When Sr3ScSn2O9 [P-3m1] is calculated with HSE06, the magnitude of the largest O magnetic moment within atomic spheres is 0.14 Bohr magnetons.
We ran HSE06 on Sr2Ni(SeO3)3 [P-1] and found that its magnitude of the largest Ni magnetic moment within atomic spheres is 1.72 Bohr magnetons.
When Rb2IrF6 [P-3m1] is calculated with HSE06, the magnitude of the largest Ir magnetic moment within atomic spheres is 0.55 Bohr magnetons.
When RbCr3F9 [P6/mmm] is calculated with HSE06, the magnitude of the largest Cr magnetic moment within atomic spheres is 2.72 Bohr magnetons.
When Li2LaCeF8 [I-4] is calculated with HSE06, the magnitude of the largest Ce magnetic moment within atomic spheres is 0.94 Bohr magnetons.
We ran HSE06 on KHg2F8 [P-1] and found that its magnitude of the largest Hg magnetic moment within atomic spheres is 0.18 Bohr magnetons and its magnitude of the largest F magnetic moment within atomic spheres is 0.10 Bohr magnetons.
We ran HSE06 on CsCo4Cl8 [P3] and found that its magnitude of the largest Co magnetic moment within atomic spheres is 2.58 Bohr magnetons.
We ran HSE06 on olivine-type LiMnAsO4 and found that its magnitude of the largest Mn magnetic moment within atomic spheres is 4.25 Bohr magnetons.
When CuGaRhO4 [Imma] is calculated with HSE06, the magnitude of the largest Cu magnetic moment within atomic spheres is 0.75 Bohr magnetons.
We ran HSE06 on Pb2Cu3O2(NO3)2(SeO3)2 [Cmc2_1] and found that its magnitude of the largest Cu magnetic moment within atomic spheres is 0.73 Bohr magnetons and its magnitude of the largest O magnetic moment within atomic spheres is 0.21 Bohr magnetons.
We ran HSE06 on La2NiPuO8 [P-1] and found that its magnitude of the largest Pu magnetic moment within atomic spheres is 1.13 Bohr magnetons and its magnitude of the largest Ni magnetic moment within atomic spheres is 0.85 Bohr magnetons.
We ran HSE06 on AgFeBr4 [P-42c] and found that its magnitude of the largest Fe magnetic moment within atomic spheres is 3.93 Bohr magnetons and its magnitude of the largest Br magnetic moment within atomic spheres is 0.13 Bohr magnetons.
When Co2PaUO8 [I-4m2] is calculated with HSE06, the magnitude of the largest Co magnetic moment within atomic spheres is 2.92 Bohr magnetons, the magnitude of the largest O magnetic moment within atomic spheres is 0.16 Bohr magnetons and the magnitude of the largest U magnetic moment within atomic spheres is 0.11 Bohr magnetons.
When MnFeO(BO3) [Pnma] is calculated with HSE06, the magnitude of the largest Mn magnetic moment within atomic spheres is 4.15 Bohr magnetons, the magnitude of the largest Fe magnetic moment within atomic spheres is 4.03 Bohr magnetons and the magnitude of the largest O magnetic moment within atomic spheres is 0.33 Bohr magnetons.
When NaMo2O2Cl6 [C2/m] is calculated with HSE06, the magnitude of the largest Mo magnetic moment within atomic spheres is 0.77 Bohr magnetons and the magnitude of the largest O magnetic moment within atomic spheres is 0.13 Bohr magnetons.
We ran HSE06 on La2CoMnO6 [R-3] and found that its magnitude of the largest Mn magnetic moment within atomic spheres is 2.75 Bohr magnetons and its magnitude of the largest Co magnetic moment within atomic spheres is 2.55 Bohr magnetons.